Calculated properties

[PBEsol+DMFT] HfTiSeTe₃ (Pm): calculated energy band gap = 0.0 eV
[LAK] Zr4Mn3Rh (P4/mmm): reflectivity at 589 nm = 46.37 %, refractive index at a wavelength of 589 nm = 2.263, k at 589 nm = 2.496, refractive index at a wavelength of 193 nm = 1.344, k at 193 nm = 2.331
[DFT-HSE06] Rb₂AlGaS₄ (Pm), (2,2) superlattice: volume = 33 Å^3/atom
[MACE-MPA-0 (machine-learned potential)] AgAuAl₂ (P-1), (2,2) superlattice: G_H = 31.71 GPa, aggregate Young's modulus Y (VRH) = 85.25 GPa, Poisson's ratio (Voigt–Reuss–Hill average) = 0.344, v_L (polycrystal) = 3.939 km/s, transverse elastic wave velocity in the polycrystal = 1.919 km/s, Debye temperature derived from elastic moduli = 248.2 K